Computed values

SrGeO3 (Pm-3m), temperature: 300, bands: hse06, carriers: electrons, doping: 19 | perturbation theory (r2SCAN) | AMSET input high-frequency relative permittivity: 4.3
CuZn4O5 (I-4) | r2SCAN+U+rVV10 (remark: the magnetic order is undecided) | maximum on-site magnetic moment: 0.69 μ_B | net magnetization: 0.10 T | energy advantage of parallel spin alignment over the best alternative arrangement: 0.0 meV per magnetic atom
W2Ta3B(101) surface (Cmcm, no. 63) | r2SCAN meta-GGA | surface energy γ: 3.12 J m-2
Ag2ZnGeTe4 (I-4), (213) surface | r2SCAN+rVV10 (remark: may be polar) | surface energy γ: 0.49 J m-2
CrLiO2 (Pnma, no. 62) | r2SCAN+rVV10 | density: 4.52 g/cc | decomposition energy (negative if stable): 28 meV atom⁻¹ | cohesive energy (E_coh): 5.21 eV/atom
Ba2Pt2Au (Immm) | r2SCAN meta-GGA | density: 10.96 g/cc | decomposition energy (negative if stable): 52 meV atom⁻¹ | cohesive energy (E_coh): 4.58 eV/atom | DOS(E_F): 0.32 per eV per atom
CsMoBr4 (R3m) | r2SCAN meta-GGA | magnetization M: 0.00 μB/atom
Al5Ga3O12 (R3, no. 146), temperature: 300, mass of: Ga, mass: 27.0 | Boltzmann equation in r2SCAN, with Ga's mass set to 27 | wave-like tunneling fraction of the lattice thermal conductivity at 300 K from the Boltzmann transport equation in r2SCAN with the mass of one element altered: 5.31 % | Γ_4ph/Γ_total of heat-carrying phonons at 300 K (r2SCAN, BTE, mass of one element changed): 3.1 % | phonon mean free path at 50% cumulative lattice thermal conductivity at 300 K (BTE, r2SCAN, one element's mass changed): 45.0 nm | κ_ph,a (300 K, r2SCAN BTE, modified mass for one atomic species): 20.26 W/m·K | b-axis lattice thermal conductivity at 300 K (BTE, r2SCAN) with the atomic mass of one element changed: 20.26 W/m·K | κ_ph ∥ c (300 K, phonon BTE, DFT-r2SCAN, modified mass for one element): 23.42 W/m·K